{"formula": "Na2Pd(NO2)4", "sg": "Pna21, orthorhombic", "xc": "r²SCAN", "energy offset between the first and second valence bands [eV]": 0.00}
{"formula": "CsK2OI", "sg": "P4/mmm", "xc": "r²SCAN+rVV10", "energy offset between the first and second valence bands [eV]": 0.45}
{"formula": "PZT 50/50", "sg": "Cc, monoclinic", "xc": "r²SCAN", "energy offset between the first and second valence bands [eV]": 0.01}
{"formula": "Pb6(Te2O6)(TeO3)2Br4", "sg": "C2/m", "xc": "r²SCAN", "energy offset between the first and second valence bands [eV]": 0.00}